Computed values

Rh incorporated on the In sublattice in bixbyite In₂O₃ [Ia3̄, cubic] (charge +2, spin 1, on the In site with 6 O at a mean 2.18 Å, about Ci symmetry, nucleus: In with 6 O at 2.10 to 2.45 Å, 3.39 Å from the atom with the most spin, mean of 2 alike) was studied in DD-PBE0 on HSE06 geometries (remark: the isotropic part lacks core polarization), where its A_iso(¹¹⁵In) equals -0.75 MHz and its anisotropic ¹¹⁵In hyperfine interaction constant b (A∥ = a + 2b) equals 3.31 MHz.